r2SCAN run on InGaZnO4 quenched into the amorphous state at 270 K ps⁻¹, Zn atom (bonded to 4 O; 3.69 Å from the defect) at an O vacancy (charge 0; the missing O was bonded to 2 In, 1 Ga and 1 Zn; nearest metals Ga at 1.5 Å, Zn at 2.2 Å, In at 2.3 Å, In at 2.8 Å and Ga at 3.3 Å) (remark: such values missed their lab check; a learned potential made the glass) finished: ⁶⁷Zn NQCC (C_Q) = 24.1 MHz, asymmetry η_Q of the quadrupole coupling tensor = 0.72